Simulation summary

Calculations on P substituting for Sc at the coincidence interface of Al3Sc(111) with Ta-terminated WC-type TaN(0001) (one solute atom per 0.87 nm², matched at 1:4 surface cells, rotated by 0°, TaN strained by -1.6% and -1.6%) with RPBE (remark: not checked against measurements; an idealized interface, with no sites tried inside the TaN) yield a minimum segregation energy over all sites, relative to a substitutional site in bulk Al3Sc (negative if bound) of -1.12 eV.